Computed values

bixbyite In2O3 (Ia-3), Li on In's site, C2-symmetric In site, charge +1, 1 unpaired electron, no free-carrier scattering | HSE06 (partly with r2SCAN force constants) + T-matrix and Boltzmann transport (remark: the same calculation in r2SCAN missed its lab check on dopants that give free carriers; the defect's scattering is probably a little low; leaves out scattering by the defect's spin or reorientation; rough, as it's largely extrapolated to long waves; rough, as an atom is too loosely held to be harmonic) | lattice thermal conductivity κ_L (300 K, 1e21 defects/cm³): 5.42 W/(m K)
Al2O3 on Al0.25Ga0.75N(0001), Ga atom (bonded to 3 N at 1.94 to 1.97 Å and 1 S at 2.27 Å; bonded to the added S; 1.5 Å into the Al0.25Ga0.75N from the interface at the N face (000-1) of Al0.25Ga0.75N) at an N dangling bond (backed by three Ga) with S in place of the N (charge 0; 0.5 Å into the Al0.25Ga0.75N from the interface at the N face (000-1) of Al0.25Ga0.75N) in a stack | r2SCAN ΔSCF on HSE06 geometries (remark: atoms' shifts narrowly missed their lab check; one small model of the interface; the glass has partly ordered) | change in the same atom's Ga 2p binding energy on introducing the defect: 0.07 eV
am-SiO₂ with a surface concentration of 4.1 Si-CH₃ moieties per nm², surface Si atom (bonded to 3 O, and to N of the adsorbate; 1.5 Å below the adsorbate-free surface's top heavy atom) beside reacted atomic N (turned into CH3N (with CH3 from the slab, on Si)), surface coverage 0.69 nm⁻² | HSE06 ΔSCF on r2SCAN+rVV10 geometries (remark: its lab check passed, but had no case like this; one small patch, and a learned potential made the glass; other products may be lower) | binding energy E_b of the silicon 2p3/2 level with respect to the vacuum level of the surface without adsorbates (calibrated to one measured line): 107.73 eV | ΔBE(Si 2p3/2) vs. the substrate peak: -0.37 eV
H_i defect near the interface of nitrided SiO₂ on the (112̄0) face of 4H-SiC, 2.3 Å from interface 1 in a-SiO₂, bonded to 1 N for q = +1 and to 1 Si for q = -1 | HSE06 (remark: one site in one model; its depth differs with its charge; this method missed its lab check) | effective correlation energy U_eff at charge state 0: -2.46 eV
freestanding (111)-oriented HfO₂ thin film 6 cation layers thick, cut from the ferroelectric orthorhombic Pca2_1 phase, P_s ∥ c, OH⁻-covered positive face and H⁺-covered negative face (1 each), 2 Al on Hf and 1 V_O per 45 Å² cell, dopants in the surface cation layer under the OH⁻ | PBEsol on r2SCAN+rVV10 geometries (remark: the same calculation in r2SCAN+rVV10 missed its lab check; includes a lasting rearrangement of the host; the doped film is only metastable with the dopants in the middle) | E(Al in the given layer) − E(Al at the film center): -0.848 eV per Al
one gallium atom on free-standing monolayer 1H-MoTe₂ with one molybdenum vacancy | HSE06+rVV10 on r2SCAN+rVV10 geometries (remark: the same calculation in r2SCAN+rVV10 missed its lab check) | E_ads at the most favorable site, referenced to the isolated atom, positive for binding: 4.32 eV | energy at the most stable site relative to an adatom on the pristine sheet: -2.68 eV
the reaction CO* → C* + O* on Al/Co-terminated CoAl(110) precovered with 6.6 O per nm², 0.91 nm² cell | RPBE//rev-vdW-DF2 (remark: the program warned about an electronic state) | forward activation barrier from the adsorbed reactant: 1.90 eV
In/Ta-substituted BaZrO₃ in the perovskite structure (1 Zr-site In and 1 Zr-site Ta per 8 f.u.), lowest-energy arrangement identified, zero stress, space group P1̄ | r2SCAN+rVV10 (remark: not checked against measurements; its symmetry isn't settled) | computed E_g: 3.27 eV
amorphous In-Ga oxide (In:Ga = 2:1), In atom (bonded to 6 O; 3.70 Å from the defect) at an O vacancy with one H 4.4 Å away (charge +1; as H on metal; the missing O was bonded to 1 In and 2 Ga; the metals nearest to the vacant site are Ga at 2.1 Å, Ga at 2.5 Å, In at 2.7 Å, In at 3.1 Å and Ga at 3.2 Å) | r2SCAN (remark: such values missed their lab check, which had only other elements; a learned potential made the glass) | ¹¹⁵In quadrupolar coupling constant C_Q: -124 MHz | electric-field-gradient (EFG) asymmetry η: 0.81
monoclinic zirconium dioxide (P2₁/c, monoclinic), Zr-site Be (BeZr), total magnetization (μB): 0 for q = 0, 1 for q = -1, metastable minimum for q = 0 | HISS (remark: it has rearranged away from the named sites; the same atoms are lower as another defect; a lower electronic state was found; one charge is never the lowest (negative U); the host also self-traps holes; such barriers missed their lab check, and real ones can be far lower) | classical hole capture barrier at charge -1 from the configuration coordinate diagram: 0.34 eV
m-hafnia, S–Ti defect pair (SO–TiHf), charge -2, spin 1, on the O site with 3 Hf at a mean 2.08 Å, about C1 symmetry, nucleus: O with 3 Hf at 2.10 to 2.19 Å and 1 Ti at 2.28 Å, 2.28 Å from the atom with the most spin | DD-PBE0 on HSE06 geometries (remark: the sign means little, as η is near 1) | C_Q(¹⁷O): -0.60 MHz
amorphous Ga-Zn-O with Ga:Zn = 5:1, Zn atom (bonded to 4 O; 2.46 Å from the defect) at interstitial H (charge -1; as H on metal; nearest metals Zn at 1.7 Å, Ga at 1.7 Å, Zn at 2.5 Å, Ga at 2.9 Å and Ga at 3.1 Å) | r2SCAN (remark: such values missed their lab check; a learned potential made the glass; usually not the lowest form at this charge) | ⁶⁷Zn NMR quadrupolar coupling parameter C_Q: 16.7 MHz | electric-field-gradient (EFG) asymmetry η: 0.29
titanium disilicide (Cmcm, orthorhombic), Ag impurity, Δμ_i ≤ 0 and vacancy E_f ≥ 0 as the only bounds on the rich limits, no limits from other compounds | optB86b-vdW on r2SCAN geometries (remark: not checked against measurements) | equilibrium activation energy for diffusion by the interstitial mechanism, relative to its most stable site (Ti-rich limit): 6.14 eV | equilibrium activation energy for diffusion by the interstitial mechanism, relative to its most stable site (Si-rich limit): 5.29 eV
SiH₂Cl₂* scission to SiH₂Cl* + Cl* on Si-terminated PtSi (011) (axis convention b < a < c) precovered by 17.7 Pt nm⁻², simulation cell of 1.58 nm² in the surface plane | optB88-vdW//rev-vdW-DF2 (remark: not checked against measurements; an adsorbed state may be short-lived; it may split as it lands) | ΔE_r (each adsorbed species calculated separately): -0.70 eV
wurtzite GaN (P63mc), As on N's site next to interstitial N, net spin 0 μB at charge +3 and 1 μB at charge +2 | HISS (remark: it has rearranged away from the named sites; one charge is never the lowest (negative U); one vibration describes it poorly; from an extrapolated curve; such values missed their lab check) | Huang–Rhys S of the final charge state +2 after a vertical transition at the geometry of charge state +3: 120
breaking of the Si-N bond in a cluster model of SiCN, SiF₃-N(CH₃)SiH₃, on reaction with H₃PO₄ in the aqueous phase, 3 additional explicit water molecules, 1 M etchant, associative pathway, not the lowest path found | LC-ωPBE-D3(BJ)/SMD//B3LYP-D4 (remark: this method missed its lab check; rough, as a constrained structure stands in for a saddle; ωB97M-V's Si-N barriers are far below those from measured etch rates) | free energy of activation ΔG_act (25 °C, max. rise from reactants or any prior minimum): 53.7 kJ/mol